Simulation summary

| formula | case | theory | remark | result |
|---|---|---|---|---|
| alpha-quartz silicon dioxide | C–Li complex (C_Si–Liᵢ), charge +1, C2 symmetry, local vibrational mode: the 3rd highest of 3, in a phonon gap | r²SCAN | - | share of the mode's kinetic energy (on the defect's C) 0.60; share of the mode's kinetic energy (on an O 1.36 Å from the defect's C, the higher in share of 2 such) 0.09; share of the mode's kinetic energy (on an O 1.43 Å from the defect's C) 0.07; share of the mode's kinetic energy (on an O 1.36 Å from the defect's C, the lower in share of 2 such) 0.04; angle of the motion from the c axis (for the defect's C) 53 degrees |
| amorphous InGaZnO4 of low density (4.75 g/cm³) | In atom (neighbours O at 1.98, 2.03, 2.09 and 2.21 Å; nearest metal Zn at 2.91 Å; 2.33 Å from the defect) at an O vacancy (charge +1; the missing O was bonded to 2 In and 1 Ga; nearest metals Ga at 1.7 Å, In at 2.0 Å, In at 2.3 Å, Ga at 3.3 Å and Zn at 3.8 Å) | r²SCAN | not checked against measurements; a learned potential made the glass; this method's Ga and In couplings were 30 to 70% too small in two measured radicals; the isotropic part lacks core polarization; this form is never the stable one in HSE06 | isotropic ¹¹⁵In hyperfine coupling 73.0 MHz; principal ¹¹⁵In hyperfine value (smallest in size) 66.0 MHz; principal ¹¹⁵In hyperfine value (middle in size) 70.0 MHz; principal ¹¹⁵In hyperfine value (largest in size) 84.0 MHz |